Computed values

crystal & case & functional & remark & result \\
\hline
first transition structure for solution-phase (water) oxidation of the Ge–Si linkage of GeH(OH)$_{2}$–SiH$_{3}$, a cluster model of SiGe, by H$_{2}$O$_{2}$ & 3 further explicit waters, etchant at 1 mol/L, multistep oxidation; at this point: Si-O forms and 2 H transfers & B3LYP-D4/C-PCM & - & abs(ν$_{imag}$) 271 cm⁻¹ \\
transition state of the gas-phase abstraction Ti(CH3CH(CH3)O)4 + CH3 → Ti(CH3CH(CH2)O)(CH3CH(CH3)O)3 + CH4 & S = 1/2 pathway & ωB97X-D3(BJ) & - & imaginary-mode wavenumber (magnitude) 1853 cm⁻¹; net charge of the first reactant fragment from Hirshfeld population analysis 0.02 e; total spin population on the atoms of the first reactant 0.51 \\
transition state of the gas-phase oxidative addition MoHCp(CO)2 + CH3CH2I → MoH(C2H5)CpI(CO)2 & on the singlet potential energy surface & ωB97X-D3(BJ) & - & imaginary-mode wavenumber (magnitude) 435 cm⁻¹; net charge of the first reactant fragment from Hirshfeld population analysis -0.05 e \\
the transition state of the gas-phase ligand exchange Ga(CH3)3 + BBr3 → Ga(CH3)2Br + BBr2CH3 & singlet path & ωB97X-D3(BJ) & - & imaginary-mode wavenumber (magnitude) 305 cm⁻¹; net charge of the first reactant fragment from Hirshfeld population analysis -0.05 e \\
transition state of the gas-phase oxidative addition Rh(EtCp) + CH3OH → RhH(CH3O)(EtCp) & on the S = 1 surface & ωB97X-D3(BJ) & - & imaginary-mode wavenumber (magnitude) 1180 cm⁻¹; net charge of the first reactant fragment from Hirshfeld population analysis 0.15 e; total spin population on the atoms of the first reactant 1.72 \\
the transition state of the gas-phase protolysis Ni(EtCp)2 + HCOOH → Ni(EtCp)(HCOO) + EtCpH & triplet path; EtCpH: 1-ethylcyclopentadiene & ωB97X-D3(BJ) & - & imaginary-mode wavenumber (magnitude) 1484 cm⁻¹; net charge of the first reactant fragment from Hirshfeld population analysis 0.10 e; total spin population on the atoms of the first reactant 1.94 \\
the transition state of the gas-phase oxidative addition RhCl3 + N2H4 → Rh(NH2)2Cl3 & singlet path, step 2 of 2 & ωB97X-D3(BJ) & spin-contaminated & imaginary-mode wavenumber (magnitude) 484 cm⁻¹; net charge of the first reactant fragment from Hirshfeld population analysis -0.44 e; magnitude of the net spin population on the first reactant's atoms 0.27 \\
transition structure for gas-phase silyl-group transfer between VOCl$_{3}$ and Si$_{2}$Cl$_{6}$ to form VO(SiCl$_{3}$)Cl$_{2}$ and SiCl$_{4}$ & on the singlet potential energy surface & ωB97X-D3(BJ) & - & imaginary-mode wavenumber (magnitude) 108 cm⁻¹; length of the additional V-Si bond between the two reactants 2.76 angstrom; Mayer bond index of the additional V–Si bond joining the two reactants 0.33; length of the additional V-Cl bond between the two reactants 2.83 angstrom; Mayer bond index of the additional V–Cl bond joining the two reactants 0.18; net charge of the first reactant fragment from Hirshfeld population analysis -0.13 e \\
transition state of the gas-phase silylation Pt(acac)2 + SiH2Cl2 → Pt(SiHCl2)(acac) + Hacac & singlet path, step 2 of 2; Hacac: acetylacetone (enol), acac: acetylacetonate & ωB97X-D3(BJ) & - & imaginary-mode wavenumber (magnitude) 70 cm⁻¹; length of the additional Pt-H bond between the two reactants 1.55 angstrom; Mayer bond index of the additional Pt–H bond joining the two reactants 0.69; net charge of the first reactant fragment from Hirshfeld population analysis 0.04 e \\
transition state for the gas-phase protolysis reaction GeCl(OH)$_{3}$ + H$_{2}$O → Ge(OH)$_{4}$ + HCl & on the singlet potential energy surface & ωB97X-D3(BJ) & - & imaginary-mode wavenumber (magnitude) 107 cm⁻¹; net charge of the first reactant fragment from Hirshfeld population analysis -0.22 e \\
transition state in the aqueous cleavage of the Hf-N bond of Hf(OH)3-NH2 (a cluster model of the oxidised surface of a nitride of Hf) by water & 3 further explicit waters, in pure water, hydrolysis; at this point: Hf-N breaks & B3LYP-D4/C-PCM & - & abs(ν$_{imag}$) 201 cm⁻¹ \\
transition state for the insertion reaction GeH$_{4}$ + SiF$_{2}$ → GeH$_{3}$SiHF$_{2}$ in the gas phase & on the singlet potential energy surface & ωB97X-D3(BJ) & - & imaginary-mode wavenumber (magnitude) 653 cm⁻¹; net charge of the first reactant fragment from Hirshfeld population analysis 0.11 e \\